{"compound": "Zn3ONBr", "space_group": "No. 156", "method": "r2SCAN+rVV10", "heat of formation [eV/atom]": -0.59}
{"compound": "NbULiO6", "space_group": "No. 14", "method": "DFT (r2SCAN)", "heat of formation [eV/atom]": -3.00}
{"compound": "calcium tetraborate", "space_group": "No. 148", "method": "r2SCAN+rVV10", "calculated Eg [eV]": 5.65}
{"compound": "thortveitite-type Mg2As2O7", "space_group": "C2/m", "method": "hybrid DFT (HSE06)", "calculated min. direct gap [eV]": 5.52}